With GGA-PBEsol, we obtain for monoclinic AgAu$_{5}$Zn$_{4}$ (space group C2/m) a mean distance from Au to its 12 nearest neighbours of 2.843 Å and a mean distance from Ag to its 12 nearest neighbours of 2.808 Å.
Calculations on Ag2Au2Al (space group C2/m) with GGA-PBEsol yield a mean distance from Au to its 12 nearest neighbours of 2.865 Å and a mean distance from Ag to its 12 nearest neighbours of 2.857 Å.